Formula; Theory; Lattice parameter along the a axis [Å]; Crystal density [g cm⁻³]; Average nearest-neighbor distance [Å]; Smallest first-neighbour distance of zirconium [Å]; Maximum first-shell bond length around zirconium [Å]; expt.
cubic perovskite barium zirconate; DFT (LDA); 4.161; 6.375; 2.253; 2.080; 2.080; a = 4.193 Å (cubic perovskite), density 6.26 g/cm³ (pycnometry)